DFT results

According to hybrid DFT (HSE06), a (010)-oriented Y7Pt2Se2 surface in Imm2, #44 (film 7.5 angstroms in thickness) (remark: doubtful: it includes the strain energy of another functional's geometry) has a γ_surf of 1.5 J m-2.
At the PET-OMAD-S+D3(BJ) (machine-learned potential) level, a (11-20)-oriented RbCdInCl6 surface in P312, #149 (film 13.3 angstroms in thickness) shows a γ_surf of 0.3 J m-2.
According to BLYP, the (110) surface of Sr4PbS5 in I4/m (6.7 Å film) (remark: doubtful: it includes the strain energy of another functional's geometry) has a γ_surf of 0.6 J m-2.
According to DFT (r2SCAN), the (110) surface of InGaBi2 in C2/m (12.8 Å film) (remark: doubtful: it includes the strain energy of another functional's geometry) has a γ_surf of 0.4 J m-2.
According to r2SCAN+SOC, the (001) surface of Y2GaTe in Cmcm (10.3 Å film) (remark: doubtful: it includes the strain energy of another functional's geometry) has a γ_surf of 1.1 J m-2.
At the PET-MAD-S 1.6 (machine-learned potential) level, the (0001) surface of Ca2Mg4Zn in R-3m (14.8 Å film) shows a γ_surf of 0.6 J m-2.
At the DFT (r2SCAN) level, a (100)-oriented RuAsSe surface in P21/c, #14 (film 11.2 angstroms in thickness) shows a γ_surf of 1.1 J m-2.
According to SevenNet-l3i5 (machine-learned potential), a (010)-oriented ordered Sn0.5Ge0.5Te surface in Cm, #8 (film 6.4 angstroms in thickness) has a γ_surf of 0.3 J m-2.
According to DFT (r2SCAN), a (110)-oriented Pt4Pd5Zn surface in Pmmm, #47 (film 6.7 angstroms in thickness) has a γ_surf of 1.6 J m-2.
At the DFT (r2SCAN) level, a (010)-oriented magnesium cyanamide surface in Pnma, #62 (film 4.9 angstroms in thickness) shows a γ_surf of 0.9 J m-2.
At the DFT (PBEsol) level, a (100)-oriented Sr2GeAsSb surface in P-1, #2 (film 13.5 angstroms in thickness) shows a γ_surf of 0.5 J m-2.
At the DFT (r2SCAN) level, a (100)-oriented Al3AsSb2 surface in I-4m2, #119 (film 10.6 angstroms in thickness) shows a γ_surf of 0.7 J m-2.
According to MACE-MPA-0 (machine-learned potential), the (100) surface of MoRu4Al3 in I4/mmm (6.4 Å film) has a γ_surf of 2.4 J m-2.
At the SevenNet-0+D3(BJ) (machine-learned potential) level, the (010) surface of Hg5SeTe4 in Cm (9.1 Å film) (remark: doubtful: the cells may differ in a second way, such as a distortion that only some of them made, so their differences needn't come from the stated change) shows a γ_surf of 0.2 J m-2.
At the DFT (r2SCAN) level, a (11-20)-oriented CoPtNiAl surface in R3m, #160 (film 5.4 angstroms in thickness) (remark: doubtful: it includes the strain energy of another functional's geometry) shows a γ_surf of 1.6 J m-2.
At the hybrid DFT (HSE06) level, a (11-20)-oriented Ag4CuIn surface in P3m1, #156 (film 8.8 angstroms in thickness) (remark: doubtful: it includes the strain energy of another functional's geometry) shows a γ_surf of 0.7 J m-2.